compound & symmetry & system & method & remark & result \\
\hline
ilmenite-type MnSnO3 & R-3, rhombohedral & - & r2SCAN+U & - & specific heat at constant volume at 298 K 0.441 J/g·K \\
CuHgSI & Pna2_1, orthorhombic & - & r2SCAN+rVV10 & - & Ps 5.5 μC cm⁻²; barrier height for polarisation switching, upper bound 19.2 meV/atom; polar double-well depth (upper bound) 19.2 meV/atom; E_nonpolar − E_polar 19.2 meV/atom \\
Mg4MnTe4S & I-4 & at 300 K & r2SCAN+rVV10 & - & ω at 50% κph accumulation 28 1/cm; ω at 90% κph accumulation 50 1/cm \\
anti-CdI2-type Ta2C & - & - & r²SCAN & - & ħω_ph at 50% of cumulative ρ(77 K) 17 meV \\
WCo3 & Pmmn & - & r²SCAN & - & slope of ω(P) for the highest-energy phonon 2.1 cm-1/GPa; Grueneisen coefficient of the highest-lying vibrational mode 1.73; lowest Grüneisen parameter among modes from 50 cm-1 upward 1.16; B0 235 GPa \\
BaMo2O4(PO4)2 & P2_1/c, monoclinic & holes & HSE06 + spin-orbit coupling & The holes are so heavy that they may hop rather than move in bands, which the calculation assumes & Seebeck coefficient at 900 K and a carrier concentration of 1e+18 cm⁻³ 842 μV K⁻¹; Seebeck coefficient at 900 K and a carrier concentration of 1e+19 cm⁻³ 644 μV K⁻¹; Seebeck coefficient at 900 K and a carrier concentration of 1e+20 cm⁻³ 445 μV K⁻¹; Seebeck coefficient at 900 K and a carrier concentration of 1e+21 cm⁻³ 246 μV K⁻¹ \\
ZnMnRuO6 (zinc manganese ruthenium oxide) & P4_2nm, tetragonal & - & HSE06 & - & optical permittivity ε_opt 12.6; RI 3.55; birefringence 0.313; sub-gap reflectivity R 0.314; electronic polarizability 17.3 Å³ per formula unit \\
Ag2HgSI2 & Cmc2_1, orthorhombic & electrons & r2SCAN + spin-orbit coupling & - & peak relaxation-time-normalized power factor at 300 K 2.1 ×10¹⁰ W/(m K² s); peak relaxation-time-normalized power factor at 600 K 5.7 ×10¹⁰ W/(m K² s); peak relaxation-time-normalized power factor at 900 K 9.9 ×10¹⁰ W/(m K² s) \\
Cr2(PO4)Br & P2_1/c, monoclinic & - & HSE06 & - & optical permittivity ε_opt 3.42; RI 1.85; birefringence 0.088; sub-gap reflectivity R 0.089; electronic polarizability 12.4 Å³ per formula unit \\
PdSeO4 & C2/c, monoclinic & - & r²SCAN & without LO-TO splitting & highest optical phonon frequency at Γ 852 1/cm \\
Sr2CuO2I2 & I4/mmm & at 600 K & r2SCAN+rVV10 & - & median speed of the phonons responsible for heat conduction along the easiest heat-flow direction 1.9 km s⁻¹; median lifetime of the phonons responsible for heat conduction along the easiest heat-flow direction 4.1 ps \\
MgSiO3 post-perovskite & Cmcm, orthorhombic & at 600 K & r²SCAN & - & frequency ω at which the normalized cumulative κL of 100 nm grains reaches 50% 280 1/cm; frequency ω at which the normalized cumulative κL of 100 nm grains reaches 90% 594 1/cm \\